Calculated properties

Crystal  Symmetry  Case  Method  Result
Al3B5N8  No. 8  uniaxial strain ∥ [100]: +1%  HSE06@PBE  calculated energy gap 4.70 eV
Ga6N5As  No. 156  -  GFN1-xTB (tight binding)  cell volume per atom 14.6 Å³/atom